triclinic ordered Sn0.0625Si0.4375Ge0.5 (No. 1), neutral silicon vacancy defect (Vac_Si) (site 1 of 7), periodic cell with 32 atoms / PBE / average outward movement of the atoms coordinating the defect site: -0.283 Å / maximum change in position of a host atom: 0.485 Å
VWS2Se2, 2D form / r2SCAN (remark: doubtful) / DOS near EF (about ±0.4 eV): 0.452 states/eV per atom
Ni3In2Bi2 (C2/m), (110) surface, 7.9 Å film / PBE / surface energy: 0.79 J m-2
orthorhombic ordered In0.5Ga0.5P0.25Sb0.625As0.125 (No. 42) / PBE / mean bond length at the Sb site for 4-fold coordination: 2.751 Å
monoclinic Si2GeC (No. 8) / PBEsol / density ρ: 3.911 g/cm^3 / avg. NN distance rNN: 2.035 Å / unit-cell edge length a: 12.59 Å / b lattice parameter: 3.443 Å / lattice constant c: 6.104 Å / conventional unit cell angle β: 115.3 °
monoclinic HgAlInSe4 (No. 5) / LDA (remark: doubtful: it includes the strain energy of another functional's geometry) / ΔH_mix relative to HgIn2Se4 (I-4) and HgAl2Se4 (I-4): 2.656 meV atom⁻¹
monoclinic Hf2CN (No. 12), neutral carbon vacancy defect (Vac_C), 32-atom cell, chemical potentials of the pure elements / r2SCAN / formation energy: 2.28 eV
monoclinic Be2Zn3Se2Te3 (No. 8), tellurium-site antimony (Sb_Te) (site 2 of 3), 1 of 9 replaced / r2SCAN / unit-cell edge length a: 7.015 Å / b lattice parameter: 4.053 Å / lattice constant c: 16.90 Å / mean distance between the dopant and its 4 nearest neighbours: 2.548 Å / per-atom volume change ΔV/V0: -0.485 %
NbCo2Al (P4/mmm), (110) surface, 3.9 Å film / r2SCAN / calculated band-gap energy: 0.00 eV
Al, (0001) slab, roughly 7 Å in thickness, outermost Al sites occupied by Ag / PBEsol / electron work function: 4.75 eV
SnGeSi6 (P-42m), P substituting for Ge, 1 in 4 / PET-MAD-S 1.6 (machine-learned potential) / energy of substitution: 0.15 eV
orthorhombic PbSnCl4 (No. 31) / revTPSS / CBM effective mass: 0.85 mₑ
cubic Fe3Sn (No. 225), (1 1 0)-oriented surface, thickness t = 8.4 Å / r2SCAN / DOS near EF (about ±0.2 eV): 0.795 states/eV per atom / near-EF spin polarization: -49.16 % / largest on-site spin moment: 2.877 μB
triclinic SbAsTa2O8 (No. 1) / PBEsol / CBM effective mass: 1.53 mₑ
orthorhombic Cd2ZnS2Se (No. 44), (1 0 0)-oriented surface, thickness t = 4.1 Å / PBE+D3(BJ) / ionization potential: 5.84 eV
orthorhombic SbVSe4 (No. 74), (1 1 0)-oriented surface, thickness t = 5.2 Å / PBEsol / surface energy: 0.24 J m-2